DFT results

gaseous CuO⁻, singlet, anion of: copper monoxide / PBE0-D3(BJ)//ωB97X-D3(BJ) / ΔE_elec(triplet − singlet): 0.17 eV
slab model of the orthorhombic Pca21 ZrO2 (111) surface (free-standing, 5 cation layers), polar axis ∥ c, double-sided NH3 adsorption at 1 per 46 Å² per face / PBEsol on r²SCAN+rVV10 geometries (remark: not checked against measurements; sensitive to the arrangement of H) / vacuum level difference between the polar faces (positive minus negative): -1.28 eV
unsupported 8-cation-layer HfO2 (101) slab cleaved from the centrosymmetric orthorhombic Pbcn phase, pristine surface, indexed using lattice parameters 4.9, 5.7 and 5.2 Å / one-shot HSE06 on r²SCAN+rVV10 orbitals and geometries (remark: not checked against measurements; the k-mesh can miss a band edge) / two-surface average ionization energy (IE): 7.56 eV / Eea averaged over the two sides: 1.99 eV / computed electronic band gap (counting any surface states): 5.6 eV
amorphous In-Zn oxide (In:Zn = 1:3), Zn atom (neighbours O at 1.89, 1.98, 2.03 and 2.06 Å; H at 1.98 Å; nearest metal Zn at 2.95 Å; 1.98 Å from the defect) at interstitial H (charge 0; as H on metal; nearest metals Zn at 1.8 Å, Zn at 2.0 Å, In at 2.3 Å, In at 3.0 Å and Zn at 3.1 Å) / DFT-r2SCAN (remark: a learned potential made the glass; the structure isn't a minimum in HSE06; the isotropic part lacks core polarization; this form is never the stable one in HSE06) / isotropic part of the ⁶⁷Zn hyperfine interaction: -33.5 MHz / zinc-67 principal hyperfine parameter A of smallest magnitude: -26.2 MHz / intermediate-magnitude principal component of the zinc-67 hyperfine interaction: -34.2 MHz / zinc-67 principal hyperfine parameter A of largest magnitude: -39.9 MHz
low-density a-InGaZnO4 model with ρ = 5.53 g·cm⁻³, Ga atom (bonded to 4 O; 2.61 Å from the defect) at an O vacancy (charge +2; the missing O was bonded to 1 In, 1 Ga and 1 Zn; nearest metals Ga at 2.0 Å, Zn at 2.1 Å, In at 2.3 Å, Ga at 2.6 Å and Ga at 3.3 Å) / DFT-r2SCAN (remark: such values missed their lab check; a learned potential made the glass; includes a lasting rearrangement of the glass) / ⁷¹Ga quadrupolar coupling constant C_Q: 15.5 MHz / ηQ: 0.84
methylated amorphous SiO2 (a model of SiOCH), with 2.8 Si-CH3 and 1.4 OH per nm², reaction phenol → OPh* + H* (by O-H scission, opening one of the surface's Si-O bonds), 1.45 nm² cell / rev-vdW-DF2//r²SCAN+rVV10 (remark: r2SCAN+rVV10 missed its lab check on barriers; one patch of a glass that a learned potential made; the slab may have a lower form) / ETS − EIS, with the adsorbed state as initial state (IS): 1.22 eV / transition-state energy relative to the separated reactants: 0.42 eV
amorphous Si3N4 with 4.3 NH2 and 4.3 NH per nm², reaction [C5H7O2]* + MoO2Br2 → Br* + [C5H7O2]MoO2Br at a full inhibitor layer of acetylacetone (enol) (bound by Hacac + NH2* → C5H7O2* + NH3; 3.4 per nm²), less one molecule per cell,, 1.16 nm² cell, gas at 10 Pa / transition-state theory on r²SCAN+rVV10 (remark: not checked against measurements; its edge-sharing tetrahedra may be unusually reactive; one patch of a glass that a learned potential made; the slab has a lower form; with estimated vibrations) / lg(A/s⁻¹) for the forward reaction of the adsorbed reactant, T = 400 °C: 13.2 / log10(k/s⁻¹) from the adsorbed state at 400 °C: -7.9
the gas-phase dissociative electron attachment e⁻ + Si(SiH3)Cl2 → Si(SiH3)Cl⁻ + Cl / PBE0-D3(BJ)//ωB97X-D3(BJ) (remark: not checked against measurements) / thermodynamic threshold (T = 0 K): 1.95 eV
(100)-oriented TiO2/ZrO2 superlattice in the rutile structure, 2 and 2 cation planes in turn, stress-free, space group Pc, the ideal rutile cell's axes, single domain at 0 K and fixed strain / r²SCAN+rVV10 with PBEsol's Born charges and ε∞ (remark: this method missed its lab check; the cell is polar, so this may be a frozen ferroelectric's response; undoped rutile TiO2 comes out much too soft) / out-of-plane dielectric constant between fields of ±1 MV/cm: 43.8 / field-induced out-of-plane polarization at 1 MV/cm: 3.79 μC cm⁻² / energy stored per unit volume at 1 MV/cm along the layer normal: 1.88 J/cm³
an O vacancy in amorphous Ga-Zn oxide (Ga:Zn = 5:1), mean over sites, Fermi level at the conduction band minimum, against ½O2 / HISS (remark: a learned potential made the glass; not checked against measurements) / E_form, charge state +2: 5.91 eV / E_form, charge state 0: 4.17 eV
the gas-phase reaction Zr(OMe)4(py) → Zr(OMe)4 + pyridine, py: pyridine / a collision-limit estimate on PBE0-D3(BJ) (remark: not checked against measurements) / maximum possible log10 k∞ at 200 °C, k∞ in s⁻¹: 11.9 / maximum possible log10 k∞ at 300 °C, k∞ in s⁻¹: 13.0
gallium nitride in No. 186, Mg_Ga at the ESF on the (0001) plane, q = -1 / DFT-r2SCAN (remark: not checked against measurements) / dopant segregation energy at the site closest to the fault plane, taken from the side of the polar fault with the lower dopant energy, negative values meaning segregation is favored: 0.244 eV / minimum segregation energy over sites near the planar fault, for the side of the polar fault on which the defect has the lower energy, negative if bound to the fault: 0.059 eV
C diffusion along the Σ5 (210)[001] symmetric tilt grain boundary in bcc Nb / DFT-r2SCAN (remark: this method missed its lab check) / interstitial C migration energy along [001]: 1.44 eV / interstitial C migration energy along [1-20]: 2.04 eV
gaseous SiMeBr3, name: tribromo(methyl)silane / ωB97M-V//ωB97X-D3(BJ) / Br(4p) character of the attached electron's orbital at the anion's equilibrium geometry: 42 % / Si(3s) character of the attached electron's orbital at the anion's equilibrium geometry: 25 % / Si(3p) character of the attached electron's orbital at the anion's equilibrium geometry: 25 % / r_rms of the extra electron's orbital in the relaxed anion: 2.3 angstrom
ZrO2 (Pca2₁) doped with Ce at 12.5% of the cation sublattice, (001) thin film under 0% epitaxial strain, equal biaxial, one Zr28Ce4O64 SQS supercell, single-domain, Cartesian 1 along the longest lattice vector of the polar cell, 3 along +P with fluorite as the zero of polarization / DFT (LDA) (remark: not checked against measurements) / substrate-clamped piezoelectric constant d33,f in the out-of-plane direction: -5.02 pm/V
clean TiN(100) versus NH2/NH-terminated amorphous Si3N4 (4.3 and 4.3 nm⁻², respectively), initial uptake of RuO4 after the inhibitor 1,3-dimethylimidazol-2-ylidene (100 Pa; a full layer wherever it stays), gas-phase precursor at a pressure of 10 Pa / transition-state theory on optB88-vdW//r²SCAN+rVV10 (no better than guessing on published processes) (remark: r2SCAN+rVV10 missed its lab check on sticking probabilities; first steps on ideal surfaces, not a film's selectivity; one patch of a glass that a learned potential made; the limits are for a further step that takes 1 s or no time; the slab has a lower form; this approach missed its lab check on selectivity; uptake on TiN(100) is rough) / lower-bound log₁₀ uptake-rate ratio, TiN(100)/Si3N4, at 350 °C: 6.7 / upper estimate of the log10 relative uptake rate, TiN (100) versus Si3N4, at 350 °C: 8.4
N dangling bond (back-bonded to two Si atoms) with added H near the Si3N4/Si(001) interface, in the amorphous Si3N4, 4.4 Å away from interface 1 / DFT-HSE06 (remark: one site in one model; a lower structure may be missing; not checked against measurements) / ΔE_pass (molecular H2 reference, EF at Si midgap, negative if exothermic): -1.69 eV
addition channel of the gas-phase MoO2Cl2 + HCl reaction leading to MoO(OH)Cl3 / ωB97M-V//ωB97X-D3(BJ) (remark: not checked against measurements; part of the path wasn't followed, so the barrier may be higher) / ΔH‡(298 K) relative to separated reactants on the singlet surface: 64.3 kJ mol⁻¹
AlRe2 in No. 139, 0.2 at% Re above stoichiometry / r²SCAN + dilute-defect thermodynamics (remark: this method missed its lab check on diffusion in compounds; a lower path may exist) / effective Ea of diffusion by the divacancy mechanism at 300 °C, basal plane, sum of formation and migration energies: 7.19 eV / Ea,eff(Al_i, basal, 300 °C), formation + migration: 8.63 eV / Ea,eff(Re_i, basal, 300 °C), formation + migration: 8.66 eV
bare Cu(111) slab, N atom (bonded to 3 C, and to Cu of the surface) of intact adsorbed NMe3, adsorbate coverage of 1.14 per nm² / PBEsol ΔSCF on r²SCAN+rVV10 geometries (remark: not checked against measurements) / core-level N 1s binding-energy shift (relative to N bonded to 3 C in gaseous NMe3, after adding the adsorbate-free surface's work function): 0.03 eV
zinc blende Al0.67Sc0.33N with Mg on 8.33% of the cation sites and Ti on 8.33% of the cation sites, stress-free, one quasi-random Al24Sc16Ti4Mg4N48 cell / r²SCAN+rVV10 (remark: not checked against measurements) / ΔE vs. wurtzite (B4): 121.4 meV per formula unit
amorphous indium gallium zinc oxide with an atomic ratio of In:Ga:Zn = 1:3:2, In atom (bonded to 5 O; to 6 O without the defect; 2.23 Å from the defect) at an O vacancy (charge +2; the missing O was bonded to 1 In, 1 Ga and 1 Zn; nearest metals In at 2.2 Å, Ga at 2.5 Å, Zn at 2.7 Å, Zn at 3.0 Å and Ga at 3.8 Å) / DFT-r2SCAN (remark: such values missed their lab check, which had only other elements; a learned potential made the glass; includes a lasting rearrangement of the glass) / ¹¹⁵In C_Q: -372 MHz / ηQ: 0.61
a Si dangling bond (backed by two Ge and one O) near the interface of HfO2/SiO2 on Si0.75Ge0.25(001) strained to Si, 0.4 Å into the Si0.75Ge0.25 from interface 4, the lower (001) face of Si0.75Ge0.25 against SiO2, total charge 0, reaction: Si-F + H2O → Si-OH + HF / DFT-HSE06 (remark: one path at one site in one model; the molecule starts bonded to another atom; not checked against measurements) / E_rel of the initial state (ref. charge-neutral passivated site alone and free H2O): -1.31 eV
amorphous indium gallium zinc oxide with an atomic ratio of In:Ga:Zn = 3:1:2, Zn atom (neighbours O at 1.89, 1.97 and 2.07 Å; H at 1.62 Å; nearest metal Zn at 2.62 Å; 1.62 Å from the defect) at an O vacancy holding two H (charge 0; as two H on metals; the missing O was bonded to 2 In, 1 Ga and 1 Zn; nearest metals In at 2.1 Å, In at 2.1 Å, Ga at 2.3 Å, Zn at 2.8 Å and Ga at 3.3 Å) / r²SCAN ΔSCF (remark: not checked against measurements; a learned potential made the glass; includes a lasting rearrangement of the glass) / Zn 2p core-level shift (CLS) from the mean Zn binding energy in the pristine film: -0.30 eV